CdGeBr6 (R3), two-dimensional crystal, layer count 3 | PBE+D3(BJ) (remark: doubtful) | conduction band minimum below the vacuum level: 5.5 eV
ordered W0.5Mo0.5Se0.5S0.5Te, two-dimensional crystal | revPBE (remark: doubtful) | conduction band minimum below the vacuum level: 4.3 eV
ordered CrBr0.5Cl2.5, two-dimensional crystal | DFT (PBE) (remark: doubtful) | conduction band minimum below the vacuum level: 4.5 eV
AlN, (10-10) face, 13.5-Å-thick slab | SCAN | conduction band minimum below the vacuum level: 2.7 eV [experiment: AlN (wurtzite, P63mc): electron affinity 1.9 eV (298 K)]
Mg2SnZn3S3Se3 (P31m), (10-10) surface, 18.1 Å film | HSE06@PBE | conduction band minimum below the vacuum level: 3.3 eV
CdMgSSe (R3m), (11-20) surface, 8.3 Å film | DFT (r2SCAN) | conduction band minimum below the vacuum level: 3.7 eV
ScTaO4 (P-1), (010) surface, 10.2 Å film | hybrid DFT (HSE06) | conduction band minimum below the vacuum level: 1.2 eV
ordered Cd0.5Zn0.5Te (P3m1), (11-20) face, 8.8-Å-thick slab | PBE0@PBE | conduction band minimum below the vacuum level: 3.0 eV